DFT results

Task: estimate the DFT-r2SCAN result for hexagonal Cu₅In in P-62m.
Answer: volume 13 Å³/atom

Task: estimate the r2SCAN+rVV10 result for the (10-11) surface of hexagonal NbSe in P-6m2.
Answer: E_surf 0.9 J m-2

Task: estimate the DFT-r2SCAN result for the (111) surface of tetragonal Ta₄CoBe in I422 (no spin).
Answer: E_surf 2.9 J m-2

Task: estimate the DFT-r2SCAN result for cubic V₃Cr₃C in Fd-3m.
Answer: heat of formation -0.1 eV atom⁻¹

Q: What does DD-RSH-CAM with spin-orbit coupling give for SrSn3S4 in Pm?
A: The calculated band gap is 1.0 eV.

Q: What does DFT-r2SCAN give for Hf4NiGa in P4/mcc?
A: The ρ is 12.45 g/cm3, the E_compound − E_competing phases is 26 meV per atom, the atomisation energy per atom is 5.87 eV atom⁻¹ and the DOS at the Fermi level is 0.92 per eV per atom.

Q: What does r2SCAN+rVV10, against HSE06's band edges give for thallium on the lead site in monoclinic PbPtBr₆ in C2/c?
A: The trap depth of the deepest defect level, relative to the nearest band edge is 1.02 eV, the depth of the donor charge transition level from the CBM is 1.58 eV and the dopant acceptor level above the VBM is 1.02 eV.

Task: estimate the r2SCAN+rVV10 result for the (101) surface of monoclinic Cu₂HgSiTe₂S₂ in C2.
Answer: ionisation energy I at the semilocal level 5.11 eV and E_vac − E_CBM (semilocal DFT) 4.70 eV

Q: What does DFT-r2SCAN give for orthorhombic Cu₂GaTe₃ in Imm2?
A: The heat of formation is -0.3 eV atom⁻¹.

Task: estimate the HSE06 with spin-orbit coupling where it matters, at 300 K result for spinel CdAl₂Se₄.
Answer: density of states effective mass of holes calculated with the HSE06 hybrid functional 2.60 m_e

Q: What does r2SCAN+rVV10 give for monoclinic Sc₅O₂ in C2/m?
A: The bulk modulus is 95 GPa.

Task: estimate the r2SCAN+U result for CaLaCoNbO6 in Pc.
Answer: calculated minimum direct band gap 3.12 eV and calculated band gap in the presence of spin-orbit coupling 3.03 eV